{"formula": "4H-silicon carbide", "case": "O-for-C substitution next to a Si-on-C antisite, most favourable atomic arrangement for each defect charge", "xc": "DFT-r2SCAN", "remark": "not checked against measurements", "relaxation volume ΔV_rel of the +2 charge state, Fermi energy at the valence band edge [Å3]": 15.4, "relaxation volume in charge state +2 with the Fermi level at the conduction band minimum [Å3]": 16.2, "rate of change of the formation energy with equibiaxial tensile strain in (001), charge +2, Fermi level at the top of the valence band [meV/%]": -518, "strain sensitivity of the defect formation energy under [100] uniaxial tensile stress, signed minimum over orientations (q = +2, Fermi level at VBM) [meV/%]": -231, "max ∂E_form/∂ε for [100] uniaxial stress, tension positive, maximum taken over orientations, charge state q = +2, εF = VBM [meV/%]": -160}